Computed values

Q: What does r2SCAN give for YAg2Al2 (space group I4/mmm)?
A: The reflectivity for light of wavelength 450 nm is 37 %, the reflectivity for light of wavelength 550 nm is 48 %, the reflectivity for light of wavelength 633 nm is 64 % and the reflectivity for light of wavelength 650 nm is 66 %.

Q: What does r2SCAN+U give for CaMnF4 (space group I4/mcm, #140)?
A: The conduction-band density-of-states effective mass is 0.57 m_0, the conduction band effective density of states Nc at 300 K is 1.1e+19 cm^-3, the energy offset of the next same-spin conduction band is 1.03 eV, the effective hole mass is 14 m_0, the valence-band density-of-states effective mass is 14 m_0 and the effective density of states at the valence band edge at 300 K is 1.3e+21 cm^-3.

Task: estimate the HSE06 result for silver trifluoride (space group P6_122, #178).
Answer: computed energy band gap 2.05 eV

Q: What does HSE06 give for NiV2Se4 (space group P-3m1)?
A: The computed energy band gap is 1.33 eV.

Q: What does r2SCAN give for aluminum vanadate (space group Cmcm, #63)?
A: The C11 is 313 GPa, the C12 is 109 GPa, the C13 is 59.0 GPa, the C22 is 182 GPa, the C23 is 52.9 GPa and the C33 is 203 GPa.

Q: What does r2SCAN give for YZr2As3 (space group Immm, #71)?
A: The imaginary part of the interband dielectric function at 3 eV is 13 and the imaginary part of the interband dielectric function at 5 eV is 9.8.

Task: estimate the r2SCAN+rVV10 result for SrLa2Se3 (space group P-3m1, #164).
Answer: mean net atomic charge of Sr from Bader analysis 1.46 e, mean net atomic charge of La from Bader analysis 1.56 e and mean net atomic charge of Se from Bader analysis -1.53 e

Q: What does r2SCAN shifted to the HSE06 gap give for Li4PaSe4 (space group C2/m, #12)?
A: The refractive index extrapolated to infinite wavelength is 2.01, the high-frequency dielectric constant ε∞ is 4.04, the refractive index at 589 nm is 2.08, the static electronic birefringence is 0.101, the birefringence (λ = 589 nm) is 0.121 and the energy at which direct absorption first reaches 1 per micrometre is 2.93 eV.

Q: What does r2SCAN+rVV10 give for C20H12FeN8Pd (space group P-1, #2)?
A: The principal component of the electric field gradient at the iron site is -2.30 ×10²¹ V/m² and the (Vxx − Vyy)/Vzz at the Fe site is 0.18.

Task: estimate the r2SCAN+rVV10 result for layered cesium antimony iodide.
Answer: in-plane electron effective mass m*ab 0.27 m_0 and electron effective mass along the c axis 0.33 m_0

Q: What does r2SCAN give for Mn2CoAl2B2 (space group Cmmm, #65) (remark: metallic, and in good metals electrons carry most of the heat)?
A: The B/G ratio is 1.07, the longitudinal sound velocity vL is 7.58 km s⁻¹, the transverse wave speed cT is 4.88 km s⁻¹, the Debye sound velocity vD is 5.36 km s⁻¹, the ΘD is 738 K and the minimum lattice thermal conductivity κ_min is 2.1 W/m·K.

Task: estimate the r2SCAN+rVV10 result for Ni2VS3 (space group P2_1/m, #11).
Answer: C46 28.0 GPa

Q: What does r2SCAN give for CrNi4Zn3 (space group P4/mmm) (remark: metallic, and in good metals electrons carry most of the heat)?
A: The B/G ratio is 2.25, the longitudinal sound velocity vL is 5.51 km s⁻¹, the transverse wave speed cT is 2.91 km s⁻¹, the Debye sound velocity vD is 3.26 km s⁻¹, the ΘD is 428 K and the minimum lattice thermal conductivity κ_min is 1.2 W/m·K.

Task: estimate the r2SCAN result for Sr2CuAu4Al3 (space group P-4m2, #115).
Answer: width of the hyperbolic frequency range 0.00 eV and average interband ε₂ between 800 and 2500 nm 42

Task: estimate the r2SCAN+rVV10 result for ZnAl2Te4 (space group I-4).
Answer: average atomic basin volume of zinc from Bader analysis 17.0 Å^3, average atomic basin volume of aluminum from Bader analysis 8.5 Å^3 and average atomic basin volume of tellurium from Bader analysis 44.7 Å^3

Q: What does r2SCAN give for La5Re2O12 (space group C2/m, #12)?
A: The Re–O nearest-neighbor distance is 1.96 Å and the La–O nearest-neighbor distance is 2.40 Å.